r²SCAN run on PbHf7Zr8O32 [I-42m] finished: net spin moment = 0.00 Bohr magnetons per atom
r2SCAN+rVV10 run on HfMoCo2Si2 [Pmn21] finished: net spin moment = 0.00 Bohr magnetons per atom